According to r2SCAN, the HoVB4(110) surface in Pbam, #55 has an E_surf of 2.88 J/m². At the r2SCAN level, the EuSnI4(10-1) surface in P2/m, #10 shows an E_surf of 0.10 J/m². According to r2SCAN, the BaCa2MgSi2O8(0001) surface in P-3, #147 has an E_surf of 1.07 J/m². At the r2SCAN level, the ZrNiZn4(010) surface in Cmcm, #63 (no spin) shows an E_surf of 1.51 J/m².